Calculations on an O atom (bonded to 2 Ga and 1 Zn; 3.62 Å from the defect) at an O vacancy (charge +2; the missing O was bonded to 2 Ga and 1 Zn; nearest metals Ga at 2.5 Å, Ga at 2.9 Å, Zn at 3.0 Å, Ga at 3.6 Å and In at 3.8 Å) in amorphous InGaZnO4 of low density (4.75 g/cm³) with HSE06 on r²SCAN geometries (remark: such values missed their lab check; a learned potential made the glass) yield an oxygen-17 quadrupolar coupling C_Q of 4.89 MHz.